{"compound": "monoclinic HfO₂", "system": "(Si_Hf + V_Hf) complex, charge -3, spin 1/2, about C1 symmetry, nucleus: Hf with 7 O at 2.03 to 2.23 Å, 2.11 Å from the atom with the most spin", "method": "PBEsol on HSE06 geometries", "remark": "the isotropic part lacks core polarization", "¹⁷⁷Hf isotropic hyperfine parameter a_iso [MHz]": -23.6, "dipolar ¹⁷⁷Hf hyperfine coupling constant T (A∥ = a_iso + 2T) [MHz]": -0.21}